Simulation summary

Crystal & Symmetry & Functional & Result \\
\hline
KNaPuBr6 & P-31c & r2SCAN+rVV10 & NN Pu–Br separation 2.76 Å; NN Na–Br separation 2.92 Å; NN K–Br separation 3.22 Å \\
orthorhombic InNi2La2 & #65 & r²SCAN & first-neighbor distance r(Ni–Ni) 2.49 Å; NN La–Ni separation 2.95 Å; NN Ni–In separation 2.96 Å \\
trigonal ZnCeLiAs2 & #156 & r²SCAN & NN Zn–As separation 2.50 Å; NN Li–As separation 2.57 Å; NN Ce–As separation 3.00 Å \\
monoclinic Cd2Ba5As4O2 & #12 & r2SCAN+rVV10 & first-neighbor distance r(As–As) 2.51 Å; NN Ba–O separation 2.56 Å; NN Cd–As separation 2.73 Å \\
monoclinic Mn9Ti2Zr & #12 & r²SCAN & first-neighbor distance r(Mn–Mn) 2.41 Å; NN Ti–Mn separation 2.79 Å; NN Zr–Mn separation 2.88 Å \\
Co2RuIr2 & C2/m & r²SCAN & first-neighbor distance r(Co–Co) 2.53 Å; first-neighbor distance r(Ir–Ir) 2.56 Å; NN Co–Ru separation 2.57 Å \\
Ta6PtIn & Pm-3 & r²SCAN & first-neighbor distance r(Ta–Ta) 2.57 Å; NN Ta–Pt separation 2.91 Å; NN Ta–In separation 2.93 Å \\
rhombohedral CeNa2I6 & #148 & r2SCAN+rVV10 & NN Ce–I separation 3.03 Å; NN Na–I separation 3.17 Å \\
orthorhombic Cd2BiKF8 & #47 & r²SCAN & NN Cd–F separation 2.23 Å; NN Bi–F separation 2.32 Å; NN K–F separation 2.53 Å \\
orthorhombic InMnYS3 & #62 & r²SCAN & NN Mn–S separation 2.38 Å; NN In–S separation 2.72 Å; NN Y–S separation 2.74 Å \\
orthorhombic Al2Ga2Zn & #72 & r²SCAN & first-neighbor distance r(Zn–Zn) 2.40 Å; NN Ga–Al separation 2.59 Å \\
La3Al2 & Immm & r²SCAN & first-neighbor distance r(Al–Al) 2.67 Å; first-neighbor distance r(La–La) 3.11 Å; NN La–Al separation 3.26 Å \\
rhombohedral Na6Nb8O35P5 & #155 & r²SCAN & NN P–O separation 1.50 Å; NN Nb–O separation 1.87 Å; NN Na–O separation 2.36 Å \\
orthorhombic MgCa2 & #63 & r²SCAN & NN Ca–Mg separation 3.41 Å \\
Cr4Se3S3 & R3 & r²SCAN & NN Cr–S separation 2.41 Å; NN Cr–Se separation 2.49 Å \\
trigonal Bi4GeSe7 & #164 & r2SCAN+rVV10 & NN Ge–Se separation 2.84 Å; NN Bi–Se separation 2.85 Å \\
SrIrInSn & R3m & r²SCAN & NN Ir–Sn separation 2.70 Å; NN Ir–In separation 2.83 Å; NN Sr–Ir separation 3.18 Å \\
Ti6MoIn5 & C2/m & r²SCAN & NN Ti–Mo separation 2.80 Å; first-neighbor distance r(Ti–Ti) 2.85 Å; NN Ti–In separation 2.87 Å; first-neighbor distance r(In–In) 2.97 Å \\
TlB3O6 & C2 & r²SCAN & NN B–O separation 1.33 Å; NN Tl–O separation 2.22 Å \\
monoclinic Pd2NiTe4 & #12 & r²SCAN & NN Ni–Te separation 2.64 Å; NN Pd–Te separation 2.71 Å \\
SrLa7Cu4Sn4O24 & Pm & r²SCAN & NN Cu–O separation 1.96 Å; NN Sn–O separation 2.03 Å; NN La–O separation 2.38 Å; NN Sr–O separation 2.46 Å \\
cubic MoVTi2 & #225 & r²SCAN & NN Ti–Mo separation 2.74 Å; NN Ti–V separation 2.74 Å \\
rhombohedral MoTl3F6 & #166 & r2SCAN+U & NN Mo–F separation 2.06 Å; NN Tl–F separation 2.57 Å \\
rhombohedral HgK2Rb2As2 & #166 & r2SCAN+rVV10 & NN Hg–As separation 2.48 Å; NN Rb–As separation 3.45 Å; NN K–As separation 3.48 Å \\
MgZnGe & P4/nmm & r²SCAN & NN Zn–Ge separation 2.61 Å; NN Mg–Ge separation 2.70 Å \\
monoclinic UTeBr3 & #13 & r2SCAN+rVV10 & NN U–Br separation 2.69 Å; first-neighbor distance r(Te–Te) 2.70 Å \\
cubic SnAuPd2 & #225 & r²SCAN & NN Pd–Au separation 2.80 Å; NN Pd–Sn separation 2.80 Å \\
monoclinic CuPt2Rh3 & #12 & r²SCAN & first-neighbor distance r(Rh–Rh) 2.66 Å; NN Pt–Cu separation 2.67 Å \\
K2UTiS6 & Cm & r²SCAN & NN Ti–S separation 2.26 Å; NN U–S separation 2.48 Å; NN K–S separation 3.33 Å \\
trigonal CoFe2 & #164 & r²SCAN & NN Fe–Co separation 2.45 Å; first-neighbor distance r(Fe–Fe) 2.46 Å \\
monoclinic CoMnCaAs2 & #8 & r²SCAN & NN Co–As separation 2.42 Å; NN Mn–As separation 2.45 Å; NN Ca–As separation 3.00 Å \\
tetragonal InYBa & #129 & r²SCAN & NN Y–In separation 3.15 Å; NN Ba–In separation 3.53 Å \\